We ran r²SCAN+rVV10 on the reaction CoCp2 → C10H9Co* + H* (by C-H scission; CoCp2 = bis(cyclopentadienyl)cobalt) at a full inhibitor layer of acetylacetone (enol) (bound by Hacac → C5H7O2* + ½ H2; 2.5 per nm²), less one molecule per cell, on bare Ru(0001) (1.57 nm² cell) and found that its reacting C-H distance at the transition state is 1.50 angstrom, its reacting H-Ru distance at the transition state is 1.66 angstrom and its reacting C-Ru distance at the transition state is 2.05 angstrom.
We ran transition-state theory on r²SCAN+rVV10 on trimethylindium adsorbed on a full inhibitor layer of aniline (bound by aniline → C6H6N* + ½ H2; 4.5 per nm²) on TiN(100) (clean surface) (supercell area 1.78 nm², p$_{gas}$ = 10 Pa) (remark: not checked against measurements; with estimated vibrations) and found that its log10 of the equilibrium fractional coverage by the intact molecule at 250 °C, ignoring reactions is -7.5.
We ran HSE06-D3(BJ)//r²SCAN+rVV10 on the reaction [C2H3O2]* + HfCpCl3 → Cl* + [C2H3O2]Hf(C5H5)Cl2* (HfCpCl3 = trichloro(cyclopentadienyl)hafnium) at a full inhibitor layer of acetic acid (bound by AcOH + OH* → C2H3O2* + H2O; 6.7 per nm²), less one molecule per cell, on amorphous HfO$_{2}$ with 6.7×10¹⁴ OH/cm² (simulation cell cross-section 1.19 nm²) (remark: not checked against measurements; one patch of a glass that a learned potential made; other bonds change too) and found that its ΔE$_{r}$ for forming the adsorbed products from the non-interacting reactants is -0.34 eV.
When tricarbonyl(trimethylenemethane)ruthenium adsorbed on a full inhibitor layer of (tert-butyl)(dimethylamino)dimethylsilane (bound by SiMe2(tBu)(NMe2) + H* → SiC6H15* + C2H7N; 0.7 per nm²) on methylated amorphous SiO$_{2}$ with 2.8 × 10¹⁴ Si-CH$_{3}$/cm² and 1.4 × 10¹⁴ OH/cm² (SiOCH model) (supercell area 1.45 nm², p$_{gas}$ = 10 Pa) is calculated with transition-state theory on ωB97M-V//r²SCAN+rVV10 (remark: not checked against measurements; one patch of a glass that a learned potential made; the slab may have a lower form; with estimated vibrations), the log10 of the equilibrium fractional coverage by the intact molecule at 250 °C, ignoring reactions is -8.4.